breakdown of CCCCC already adsorbed on Al/Sc-terminated Al3Sc(111) into CCCC* and adsorbed C | harmonic transition-state theory on optB88-vdW//rev-vdW-DF2 (remark: the same calculation in rev-vdW-DF2 missed its lab check on barriers; an adsorbed atom has sunk below the surface) | log10 of the backward rate constant in s⁻¹ (300 °C, per site at unit coverages): -0.5